Computed values

WAl intermetallic (P4/nmm, no. 129), (110) surface, slab: large by RPBE => adsorption energy of H by RPBE -0.65 eV
lanthanum zirconium germanide La2Zr3Ge4 (Pnma, no. 62) by DFT-r2SCAN => shear modulus 56 GPa, Young's modulus 141 GPa
Ba3Nb16O23 (Cmmm), (010) surface by the study of adsorption in HSE06+D4 (starting from r²SCAN's structures) => adsorption energy of OH by HSE06+D4 -0.52 eV
Cu2SnTe2Se (Imm2) by RPBE (remark: +3.73 eV on another face) => adsorption energy of OOH by RPBE 4.173 eV
Li2Rh2C (P4/mmm) by r²SCAN+rVV10, for its lowest face => surface energy 1.04 J/m², work function 2.02 eV
AgPd2F5 (C2/m) by DFT-r2SCAN => largest atomic moment 1.36 μB, magnetisation 0.00 T
wurtzite InN (P63mc) by HSEsol => energy of formation -0.02 eV/atom; vs measured: formation enthalpy -4.6 kcal/mol (wurtzite, 298 K)
Zr3TlS (Cmcm) by r²SCAN+rVV10 => energy of formation -0.89 eV/atom
Cd4TeSe3 (P-43m), interstitial Li by r²SCAN+rVV10 => volume that one added Li atom takes up 15.8 Å³, change of the cell's net moment with one Li atom added 0.00 μB
nickel gallium aluminum oxide NiGa14AlO24 (P1, no. 1) by DFT-r2SCAN (remark: the magnetic order is undecided) => net moment 0.07 μB/atom
Zn4Fe4Rh3SiO16 (P-1) by DFT-HSE06 => net moment 0.00 μB/atom
titanium niobium carbide TiNb5C4 (C2/m, no. 12) by DFT-r2SCAN => density 7.14 g/cm³, energy above competing phases 44 meV/atom, cohesive energy 7.39 eV/atom, states at Fermi level 0.43 per eV per atom
ScZr2In intermetallic (I4/mmm, no. 139) by DFT-r2SCAN => mean energy of a set of vacancies 2.34 eV
Mg4ZrN4 (P-1), interstitial Si by DFT-r2SCAN => binding energy of one added Si atom -1.55 eV, volume that one added Si atom takes up 7.8 Å³, change of the cell's net moment with one Si atom added 0.00 μB
magnesium indium telluride MgIn2Te4 (I-4, no. 82) by the study of doping limits (r²SCAN+rVV10, against HSE06's band edges) => n-type doping limit below the conduction-band bottom 0.436 eV, p-type doping limit above the valence-band top 0.81 eV
calcium cadmium antimonide CaCdSb2 (Pnma, no. 62), (401) surface by r²SCAN+rVV10 => surface energy 0.59 J/m2
Mg8Sn8Sb15F (C2, no. 5) by HSEsol => net moment 0.00 μB/atom
zirconium tin oxide ZrSnO3 (R-3, no. 148) by the RPA on parting layers (on PBEsol's orbitals, with r²SCAN+rVV10's spacing and relaxation) => exfoliation energy by the RPA 10.8 meV/Å²
Be36(CPN)(CN2)35 (Fmm2) by DFT-r2SCAN => net moment 0.00 μB/atom
Ti2GeSi (P2_1/m, no. 11), dilute-limit Cr incorporation by DFT-r2SCAN => heat of solution of Cr 0.50 eV, heat of solution of Cr at saturation 0.84 eV, change of volume by one atom of Cr -1.2 Å³
Bi(N3)3(010) surface (P-1, no. 2), against: Si by r²SCAN+rVV10 => semilocal ionisation energy 7.23 eV, semilocal electron affinity 4.79 eV
Cd5OS4 (I-4m2, no. 119) by DFT-HSE06 => volume 23.3 Å³/atom
MgNi6Ga6 (P6/mmm) by DFT-r2SCAN (remark: the magnetic order is undecided) => net moment 0.05 μB/atom
Ca23Hf4GeO32 (Cm, no. 8) by r²SCAN0 => density 4.27 g/cm³, energy above competing phases 52 meV/atom